Computed values

crystal	symmetry	case	method	remark	energy of substitution [eV]
YV2Pd9	P4/mmm	In substituting for Pd (In_Pd) (site 2 of 4), 1 in 18	PBEsol	-	0.02
ZrWMo2S8	P3m1	Bi substituting for Mo (Bi_Mo) (site 2 of 2), 1 in 8	LDA	doubtful: it includes the strain energy of another functional's geometry	5.92
SC16 gallium monoarsenide	-	Te substituting for Ga (Te_Ga), 1 in 32	MS0	doubtful: it includes the strain energy of another functional's geometry	1.83
Hf2VCN2	P3m1	Ta substituting for Hf (Ta_Hf) (next to 6 N), 1 in 8	BEEF-vdW	doubtful: it includes the strain energy of another functional's geometry	1.76
KBaTa2O6	I4/mmm	N substituting for O, 1 in 18	PBEsol	-	2.84
In7GaAs6Sb2	Pm	Pb substituting for In (site 6 of 7), 1 in 14	LDA	doubtful: it includes the strain energy of another functional's geometry	1.05
ScSbSeTe2	-	Bi substituting for Se (Bi_Se) in a sheet, 1 in 4	r2SCAN	-	2.82
CaTi2O4	Cmcm	Sn substituting for Ti, 1 in 12	PBEsol	-	5.32
In5GaN4As2	P1	P substituting for As (P_As) (next to 1 Ga and 3 In), 1 in 4	r2SCAN+rVV10	-	-0.31
SnSi9	Cm	P substituting for Si (P_Si) (site 1 of 5), 1 in 27	SevenNet-0 (machine-learned potential)	-	-0.24
Ba2IrCuO6	Fm-3m	Co substituting for Cu (Co_Cu), 1 in 4	PBEsol	doubtful	-1.08
Mg3Cd3Se4Te2	P3m1	Bi substituting for Te (Bi_Te) (next to 4 Cd), 1 in 8	PET-OMat-S (machine-learned potential)	-	1.70